Calculated properties

compound & symmetry & system & functional & result \\
\hline
InGaZnO$_{4}$ & P2/m & O$_\text{i}$ center, ordered rows of Ga and Zn, defect charge 0, C1 (pseudo-Cs) symmetry & PBEsol at r²SCAN's lattice & O-O bond distance at the defect site 1.442 Å \\
monoclinic HfO$_{2}$ & - & O$_\text{i}$-O$_\text{i}$ complex, C1 geometry, q = -2 & r2SCAN meta-GGA & O-O bond distance at the defect site 1.439 Å; total magnetic moment (spin contribution) 0 μ_B \\